Simulation summary

Task: estimate the r2SCAN meta-GGA result for Li4Zn(PO4)2 (P21/c).
Answer: electron mass (along b) 0.62 m_e, electron mass (at 3° from c) 0.64 m_e and electron mass (at 3° from the normal to the bc plane) 0.68 m_e

Task: estimate the r2SCAN meta-GGA result for rhombohedral Li4 S8 Sb1 Tb3 (#166).
Answer: electron mass (in the ab plane) 0.56 m_e and electron mass (along c) 0.66 m_e

Task: estimate the r2SCAN+rVV10 result for monoclinic Br1 Cl1 Hg1 Sn1 (#6).
Answer: electron mass (along b) 0.37 m_e, electron mass (at 19° from a) 0.48 m_e and electron mass (at 19° from the normal to the ab plane) 0.60 m_e

Task: estimate the r2SCAN+rVV10 result for triclinic C18H20N2S2 (#2).
Answer: electron mass (at 4° from the normal to the bc plane) 3.4 m_e, electron mass (at 4° from b) 5.5 m_e and electron mass (at 2° from the normal to the ab plane) 43 m_e

Q: What does r2SCAN+rVV10 give for tetragonal K4AgBr6 (potassium silver bromide) (#128)?
A: The electron mass (in the ab plane) is 5.2 m_e and the electron mass (along c) is 0.24 m_e.

Q: What does r2SCAN meta-GGA give for tetragonal dicopper selenide (Cu2Se) (#96)?
A: The electron mass (in the ab plane) is 0.30 m_e and the electron mass (along c) is 0.24 m_e.

Task: estimate the r2SCAN+rVV10 result for orthorhombic Na2ThBr6 (sodium thorium bromide) (#58).
Answer: electron mass (along a) 41 m_e

Q: What does r2SCAN meta-GGA give for trigonal FrK2F3 (francium potassium fluoride) (#164)?
A: The electron mass (in the ab plane) is 0.35 m_e and the electron mass (along c) is 0.77 m_e.

Q: What does r2SCAN+rVV10 give for Tl2SrBr4 (C2/m)?
A: The electron mass (at 6° from a) is 0.40 m_e, the electron mass (along b) is 0.75 m_e and the electron mass (at 6° from the normal to the ab plane) is 3.5 m_e.

Task: estimate the r2SCAN+rVV10 result for orthorhombic Br1 Cl1 Sn1 (#62).
Answer: electron mass (along b) 0.29 m_e, electron mass (along c) 1.4 m_e and electron mass (along a) 2.4 m_e

Q: What does r2SCAN meta-GGA give for orthorhombic RbMgGaF6 (rubidium magnesium gallium fluoride) (#74)?
A: The electron mass (along b) is 0.54 m_e, the electron mass (along c) is 0.57 m_e and the electron mass (along a) is 0.57 m_e.

Task: estimate the r2SCAN+rVV10 result for rhombohedral Rb2HoGaI6 (rubidium holmium gallium iodide) (#148).
Answer: electron mass (in the ab plane) 0.59 m_e and electron mass (along c) 0.65 m_e

Task: estimate the r2SCAN+rVV10 result for triclinic C12H12N4O2S (#2).
Answer: electron mass (at 10° from [111]) 1.7 m_e, electron mass (at 14° from [10−1]) 4.5 m_e and electron mass (at 28° from [1−10]) 12 m_e

Q: What does r2SCAN+rVV10 give for orthorhombic CsHoZnSe3 (cesium holmium zinc selenide) (#63)?
A: The electron mass (along a) is 0.25 m_e, the electron mass (along c) is 1.3 m_e and the electron mass (along b) is 2.2 m_e.

Q: What does r2SCAN meta-GGA give for triclinic F1 Ga1 O4 S1 (#2)?
A: The electron mass (at 13° from the normal to the bc plane) is 0.51 m_e, the electron mass (at 18° from the normal to the ab plane) is 0.58 m_e and the electron mass (at 13° from b) is 0.73 m_e.

Task: estimate the r2SCAN+rVV10 result for triclinic C17H14Cl2O3 (#2).
Answer: electron mass (along a) 3.9 m_e

Q: What does r2SCAN+rVV10 give for triclinic C26H30N4S4 (#2)?
A: The electron mass (along c) is 1.6 m_e and the electron mass (at 19° from b) is 28 m_e.

Q: What does r2SCAN meta-GGA give for rhombohedral La2MgZrO6 (lanthanum magnesium zirconium oxide) (#148)?
A: The electron mass (in the ab plane) is 4.0 m_e and the electron mass (along c) is 2.5 m_e.

Q: What does r2SCAN meta-GGA give for rhombohedral Pb4Y3BiO14 (lead yttrium bismuth oxide) (#166)?
A: The electron mass (in the ab plane) is 0.67 m_e and the electron mass (along c) is 0.48 m_e.

Task: estimate the r2SCAN+rVV10 result for Ag2Ge3Br8 (C2/m).
Answer: electron mass (along b) 0.33 m_e, electron mass (along a) 0.35 m_e and electron mass (normal to the ab plane) 1.2 m_e

Task: estimate the r2SCAN meta-GGA result for tetragonal potassium hexafluorotantalate(V) (KTaF6) (#132).
Answer: electron mass (in the ab plane) 32 m_e

Q: What does r2SCAN meta-GGA give for Na6CdO4 (P42/nmc)?
A: The electron mass (in the ab plane) is 0.35 m_e and the electron mass (along c) is 0.37 m_e.

Task: estimate the r2SCAN+rVV10 result for monoclinic As2 Cl3 P1 Sr6 (#12).
Answer: electron mass (at 7° from the normal to the ab plane) 0.45 m_e, electron mass (at 7° from a) 0.46 m_e and electron mass (along b) 0.47 m_e

Task: estimate the r2SCAN+rVV10 result for C28H20Cl6N4 (P-1).
Answer: electron mass (at 2° from a) 0.59 m_e, electron mass (at 22° from [1−1−1]) 20 m_e and electron mass (at 9° from [01−1]) 46 m_e

Q: What does r2SCAN+U give for MnP4O12 (Pbcn)?
A: The electron mass (along a) is 7.8 m_e, the electron mass (along c) is 16 m_e and the electron mass (along b) is 29 m_e.

Q: What does r2SCAN+rVV10 give for tetragonal Ra1 S2 Se1 (#113)?
A: The electron mass (in the ab plane) is 0.68 m_e and the electron mass (along c) is 1.4 m_e.

Task: estimate the r2SCAN+rVV10 result for monoclinic ordered Sn0.5Ge0.5Se (#11).
Answer: electron mass (at 24° from the normal to the bc plane) 0.25 m_e, electron mass (along b) 0.34 m_e and electron mass (at 2° from [10−1]) 0.58 m_e

Q: What does r2SCAN+rVV10 give for LiBaNdS3 (Pnma)?
A: The electron mass (along b) is 0.32 m_e, the electron mass (along c) is 0.61 m_e and the electron mass (along a) is 0.76 m_e.

Q: What does r2SCAN+U+rVV10 give for monoclinic K2VBr6 (potassium vanadium bromide) (#12)?
A: The electron mass (at 8° from c) is 0.60 m_e, the electron mass (at 8° from the normal to the bc plane) is 2.3 m_e and the electron mass (along b) is 13 m_e.

Q: What does r2SCAN+U give for rhombohedral Ca3FeRhO6 (calcium iron rhodium oxide) (#167)?
A: The electron mass (in the ab plane) is 16 m_e and the electron mass (along c) is 36 m_e.

Q: What does r2SCAN+U give for orthorhombic BiCr2TaO8 (bismuth chromium tantalum oxide) (#65)?
A: The electron mass (along a) is 0.50 m_e, the electron mass (along c) is 0.60 m_e and the electron mass (along b) is 0.92 m_e.

Q: What does r2SCAN+rVV10 give for monoclinic C4H8Br2CuN2O4 (#15)?
A: The electron mass (at 4° from c) is 14 m_e and the electron mass (along b) is 24 m_e.